First-principles data

Formula & System & Functional & Remark & E_seg vs. substitutional solute in bulk Mo (E_seg < 0: segregation favored) [eV] \\
\hline
Y at the Σ7 (321)[-111] symmetric tilt grain boundary in bcc Mo & substituting for Mo 3.6 Å from the boundary plane, one solute atom per 0.93 nm² & r²SCAN & this method missed its lab check & -0.23 \\
Be-segregated Mo(001)/TiN(001) coincidence interface & Mo replaced by a solute atom 1.8 Å from the interface, coverage one solute per 0.79 nm², 8 and 9 surface cells matched, relative rotation 45°, TiN strained -0.7% and -0.7% & r²SCAN & not checked against measurements; an idealized interface, with no sites tried inside the TiN & -2.11 \\